DFT results

compound  space group  case  method  remark  energy of substitution [eV]
Hf2IrSi2  C2/m  Bi substituting for Si, 1 in 12  SOGGA  doubtful: it includes the strain energy of another functional's geometry  4.12
Sc$_2$CuSe$_4$  I4$_1$/amd  Br-for-Se substitution, 1 in 16  hybrid DFT (HSE06)  -  -1.40
PtIn$_2$  Fm$\bar{3}$m  Co-for-In substitution, 1 in 16  DFT (PBEsol)  -  1.94
Ti2Ge  P31m  Zn substituting for Ge (site 1 of 2), 1 in 9  DFT (PBEsol)  -  2.07
ordered CuBS$_{1.5}$Se$_{0.5}$  C2  Hg-for-Cu substitution, 1 in 8  MACE-MPA-0+D3(BJ) (machine-learned potential)  -  1.33
Mg$_2$YAu$_2$  I4/mmm  Ag-for-Au substitution, 1 in 10  optB88-vdW  doubtful: the cell isn't fully relaxed  1.08
pyrite-type GeN$_2$  -  Sn-for-Ge substitution, 1 in 8  DFT (PBEsol)  -  1.19
TiTa5  P21/m  W substituting for Ti, 1 in 4  DFT (PBEsol)  -  -0.32